First-principles data

HSE06 on r2SCAN geometries gives the nearest metal to an H on metal at an O vacancy holding one H (charge -1; with two electrons trapped on metals) in a-InGaZnO4 at a low density of 5.24 g/cm³ (remark: such values missed their lab check; a learned potential made the glass; some sites may ionize in a larger cell; some sites include a lasting rearrangement of the glass; most sites are probably less stable than at charge +1) a mean absolute ⁷¹Ga quadrupolar coupling constant C_Q over 15 sites where that atom is Ga of 18.3 MHz, a lowest absolute value of e²qQ/h (C_Q) for ⁷¹Ga among 15 such sites occupied by gallium of 9.3 MHz, a largest magnitude of the ⁷¹Ga quadrupole coupling constant C_Q over 15 sites where the metal is Ga of 32.6 MHz, a 1σ width of the distribution of ⁷¹Ga quadrupolar coupling magnitudes C_Q over 15 sites where that atom is gallium of 7.1 MHz, a size of the quadrupole coupling C_Q of ⁷¹Ga (mean over the 12 sites where it's bonded to 3 O and 1 H) of 19.3 MHz and a size of the quadrupole coupling C_Q of ⁷¹Ga (mean over the 3 sites where it's bonded to 4 O and 1 H) of 14.1 MHz.